Compound & Symmetry & Case & Theory & Result \\
\hline
tetragonal CaCu$_2$Si$_2$ & I4/mmm & - & PBEsol & net magnetic moment μ 0.00 μ_B/atom \\
kyawthuite (BiSbO4) & C2/c & - & r²SCAN & highest principal lattice thermal conductivity (LTC) at 300 K from an r2SCAN phonon BTE calculation 10.79 W/(m·K) \\
Tb2Rh4Ga3 & Cmce & - & r²SCAN & plasma energy ħω_p (r2SCAN) 2.62 eV; ρ(300 K) for 8 nm × 8 nm wire from r2SCAN 49.4 uOhm cm; Ziman resistivity ρ$_e$-ph at T = 77 K (r²SCAN) 9.99 uOhm cm; τ$_{Drude}$ (300 K, r2SCAN) 13.7 fs; temperature coefficient of resistivity (TCR) due to electron-phonon scattering at 300 K, calculated with r2SCAN 0.350 % per K; electrical resistivity anisotropy ratio (max/min) 3.06 \\
NaYMo2O8 & I-4 & (112) surface & r²SCAN+rVV10 & surface energy 0.78 J/m² \\
cubic Mg$_2$IrIn & F-43m & - & r²SCAN & net magnetic moment μ 0.00 μ_B/atom \\
orthorhombic Cu$_3$ScO$_6$ & Cmmm & - & HSE06 & MFP below which phonons contribute 50% of κ$_{lat}$ at 300 K (HSE06, BTE) 131.7 nm; 4-phonon scattering normalised by total scattering for heat-transporting modes at 300 K (phonon Boltzmann equation, HSE06 hybrid DFT) 11.9 % \\
cubic Mg$_3$SnO & Pm-3m & - & r²SCAN & net magnetic moment μ 0.00 μ_B/atom \\
orthorhombic AgSbSe & Pnma & - & r²SCAN & λ (r2SCAN, 0.1 holes/atom) 0.25; r2SCAN logarithmically averaged phonon energy ħω_log at a doping of 0.1 holes per atom 6.2 meV; r2SCAN superconducting transition temperature from anisotropic theory with 0.1 holes per atom 0.0 K; r2SCAN superconducting transition temperature at a doping of 0.1 holes per atom 0.0 K \\